Simulation summary

bare (110) face of tungsten, reaction MoO2(acac)2 → C10H13MoO6* + H* (by C-H scission; MoO2(acac)2 = bis(acetylacetonato)dioxomolybdenum) at a full inhibitor layer of (dimethylamino)trimethylsilane (bound by SiMe3(NMe2) → SiC5H14N* + ½ H2; 2.0 per nm²), slab cell with a surface area of 1.48 nm² by r2SCAN+rVV10 -> Bader charge of the reacting W atom at the transition state 0.08 e, Bader charge of the reacting C atom at the transition state -0.11 e, Bader charge of the reacting H atom at the transition state -0.19 e
amorphous Si3N4 with 4.3 NH2 and 4.3 NH per nm², reaction [C2H3O2]* + MoCp2H2 → H* + [C2H3O2]MoH(C5H5)2 (MoCp2H2 = bis(cyclopentadienyl)dihydridomolybdenum) at a full inhibitor layer of acetic acid (bound by AcOH + NH2* → C2H3O2* + NH3; 4.3 per nm²), less one molecule per cell,, 1.16 nm² cell by HSE06-D3(BJ)//r2SCAN+rVV10 (remark: not checked against measurements; a higher saddle may lie on the way; an unconfirmed saddle; its edge-sharing tetrahedra may be unusually reactive; one patch of a glass that a learned potential made; the slab has a lower form) -> ETS − E(separated reactants) 2.21 eV, activation energy Ea referenced to the adsorbed state 3.12 eV
amorphous MoO3 with an OH density of 4.1 nm⁻², as a model of native Mo oxide, H2 adsorbed on a full inhibitor layer of ethanol (bound by EtOH + OH* → C2H5O* + H2O; 3.4 per nm²), slab cell with a surface area of 1.46 nm² by r2SCAN+rVV10 (remark: one patch of a glass that a learned potential made) -> change in the cell's dipole moment on adsorption (positive if its positive end points outward) 0.00 e Å, shift in the adsorption energy due to zero-point vibrations 0.08 eV, harmonic adsorption entropy at 250 °C and 1 bar -92 J/(mol K)
bare Cu(111), reaction HfCp2Me2 → HfC11H13* + CH3* (HfCp2Me2 = bis(cyclopentadienyl)dimethylhafnium) at a full inhibitor layer of 3-hexyne (bound by hexyne → C6H9* + ½ H2; 2.7 per nm²), 1.48 nm² cell, gas at 10 Pa by transition-state theory on r2SCAN+rVV10 (remark: not checked against measurements; a higher saddle may lie on the way; a surface atom is drawn up, over an unknown barrier; an unconfirmed saddle; the product can fall back, so it assumes a further step that takes 1 s; with estimated vibrations) -> log10 of the site-normalised net rate (s⁻¹) at 150 °C, parallel reactions not considered -47.2, log10 of the site-normalised net rate (s⁻¹) at 250 °C, parallel reactions not considered -40.9, log10 of the site-normalised net rate (s⁻¹) at 350 °C, parallel reactions not considered -36.6
amorphous HfO2 with 6.7 OH per nm², reaction HfCl4 → HfCl3* + Cl* at a full inhibitor layer of butyltrihydroxysilane (bound by Si(nBu)(OH)3 + OH* → SiC4H11O3* + H2O; 4.2 per nm²), less one molecule per cell,, 1.19 nm² cell by ωB97M-V//r2SCAN+rVV10 (remark: not checked against measurements; one patch of a glass that a learned potential made; other bonds change too; the inhibitors move aside, over an unknown barrier; the reference layer relaxed to a lower form) -> ΔEr for forming the adsorbed products from the non-interacting reactants -2.03 eV
bare TiN(100), reaction MoO2(acac)2 → MoO2(acac)* + acac* (MoO2(acac)2 = bis(acetylacetonato)dioxomolybdenum), 1.78 nm² cell by rev-vdW-DF2//r2SCAN+rVV10 (remark: not checked against measurements) -> ΔEr for forming the adsorbed products from the non-interacting reactants -4.13 eV
amorphous Al2O3 surface with an OH density of 7.2 nm⁻², reaction O-[C6H12BO2]* + MoO2Cl2 → O-MoOCl2(O[C6H12BO2])* at a full inhibitor layer of pinacolborane (bound by HBpin + H* → BC6H12O2* + H2; 2.7 per nm²), less one molecule per cell,, supercell area 1.11 nm², p_gas = 10 Pa by transition-state theory on r2SCAN+rVV10 (remark: not checked against measurements; one patch of a glass that a learned potential made; the slab has a lower form; with estimated vibrations) -> log10 of the forward prefactor in s⁻¹ at 400 °C, with the adsorbed state as the initial state 13.2, log10 of the surface reaction rate constant relative to the adsorbed state, k in s⁻¹, T = 400 °C -2.3
methylated amorphous SiO2 (a model of SiOCH), with 2.8 Si-CH3 and 1.4 OH per nm², tricarbonyl(trimethylenemethane)ruthenium adsorbed on a full inhibitor layer of 1,3-diisopropylimidazol-2-ylidene (bound by IiPr + H* → C9H17N2*; 0.7 per nm²), 1.45 nm² cell by transition-state theory on optB88-vdW//r2SCAN+rVV10 (remark: not checked against measurements; one patch of a glass that a learned potential made; the slab may have a lower form; with estimated vibrations) -> log10[k_des,mol (s⁻¹)] at 150 °C 9.8, log10[k_des,mol (s⁻¹)] at 250 °C 11.3, log10[k_des,mol (s⁻¹)] at 350 °C 12.3
bare (111) face of iridium, bis(ethylcyclopentadienyl)ruthenium adsorbed on a full inhibitor layer of (dimethylamino)trimethylsilane (bound by SiMe3(NMe2) → SiC5H14N* + ½ H2; 1.9 per nm²), less one molecule per cell,, supercell area 1.59 nm², p_gas = 10 Pa by transition-state theory on r2SCAN+rVV10 (remark: not checked against measurements; with estimated vibrations) -> log10 of the equilibrium fractional coverage by the intact molecule at 250 °C, ignoring reactions -2.4
wurtzite CoO(0001) with 5.7 bridging OH per nm² (a model of cobalt's native oxide), reaction Mo(PhEt)2 → Mo(PhEt)* + PhEt (Mo(PhEt)2 = bis(ethylbenzene)molybdenum), 1.40 nm² cell by r2SCAN+rVV10 (remark: not checked against measurements) -> ΔEr for forming the adsorbed products from the non-interacting reactants -1.23 eV, reaction energy from the separated reactants to the separated products -0.40 eV, ΔE_des (gaseous product) 0.83 eV
amorphous WO3 with 4.1 OH per nm² (a model of tungsten's native oxide), carrying the product of O-H* + Ru(cymene)(chd) → O-Ru(chd)(cymene·H)*, reaction Ru(chd)(cymene·H)* + H2 → RuH(chd)* + cymene·H2 (with further changes of bonds), 1.46 nm² cell, gas at 10 Pa by transition-state theory on optB88-vdW//r2SCAN+rVV10 (remark: not checked against measurements; one patch of a glass that a learned potential made; other bonds change too) -> Arrhenius activation energy for desorption of the gaseous product at 250 °C 1.55 eV, log10 k_des (k_des in s⁻¹) for the gaseous product at 250 °C 4.6
clean C54-TiSi2(001), reaction C4H10O3P* + H2O → BuPO3H2 + OH* at a full inhibitor layer of butylphosphonic acid (bound by BuPO3H2 → PC4H10O3* + H*; 3.8 per nm²), slab cell with a surface area of 1.57 nm² by RPBE//r2SCAN+rVV10 (remark: r2SCAN+rVV10 missed its lab check on layers' densities and losses; the saddle may be that of another motion; the slab has a lower form) -> ETS − E(separated reactants) 0.85 eV
hydroxylated (0001) face of hexagonal La2O3 at an areal OH density of 10.0 nm⁻², reaction Ru(tmm)(CO)3 → RuC7H6O3* (in which the surface's O-H bond parts; Ru(tmm)(CO)3 = tricarbonyl(trimethylenemethane)ruthenium) at a full inhibitor layer of aniline (bound by aniline + OH* → C6H6N* + H2O; 3.3 per nm²), slab cell with a surface area of 1.20 nm² by HSE06-D3(BJ)//r2SCAN+rVV10 (remark: not checked against measurements; includes a rearrangement of the surface; other bonds change too; the inhibitors move aside, over an unknown barrier; the slab has a lower form; the surface has many forms, and lower ones may exist) -> ΔEr for forming the adsorbed products from the non-interacting reactants -0.63 eV
hydroxylated monoclinic ZrO2(-111), with 4.5 bridging OH per nm², carrying the product of O-H* + Mo(NtBu)2(NMe2)2 → O-Mo(NtBu)2(NMe2)* + HNMe2, reaction Mo(NtBu)2(NMe2)* + H2 → MoH(NtBu)2* + HNMe2, slab cell with a surface area of 1.33 nm² by rev-vdW-DF2//r2SCAN+rVV10 (remark: not checked against measurements) -> activation energy Ea referenced to the adsorbed state 1.65 eV, ETS − E(separated reactants) 1.57 eV, ΔEr for forming the adsorbed products from the non-interacting reactants -0.01 eV, reaction energy from the separated reactants to the separated products 0.77 eV, ΔE_des (gaseous product) 0.78 eV
bare (0001) face of ruthenium, reaction Cu(hfac)2 → Cu(hfac)* + hfac* (Cu(hfac)2 = bis(hexafluoroacetylacetonato)copper), slab cell with a surface area of 1.57 nm² by r2SCAN+rVV10 (remark: an unconfirmed saddle) -> Bader charge of the reacting Ru atom at the transition state 0.22 e, Bader charge of the reacting Cu atom at the transition state 0.59 e
surface product of (t-BuN)2Mo(NMe2)2 + O-H* → O-Mo(N-t-Bu)2(NMe2)* + NHMe2 on a-TiO2 with 4.1 OH sites per square nanometer, reaction Mo(NtBu)2(NMe2)* + H2 → MoH(NtBu)2* + HNMe2 (with further changes of bonds), supercell area 1.46 nm², p_gas = 10 Pa by transition-state theory on r2SCAN+rVV10 (remark: not checked against measurements; one patch of a glass that a learned potential made; other bonds change too; the precursor's own reaction is doubtful) -> log10 k_des (k_des in s⁻¹) for the gaseous product at 250 °C 8.0, log10 of the reaction probability per impingement at T = 250 °C -6.6